Computed values

ωB97M-V/SMD//B3LYP-D4 gives the 2nd TS of Zr-O scission in ZrO2 wet etching (etchant HF, water solvent, cluster model Zr(OH)3-OZr(OH)3) (1 further explicit water, etchant at 1 mol/L, a path on which the metal first binds the new group; at this point: H transfer) a Wiberg index of the scissile Zr–O bond to the leaving group of 0.76, an IAO charge on the central Zr atom of 1.84 e and an IAO charge on the leaving O of -0.85 e.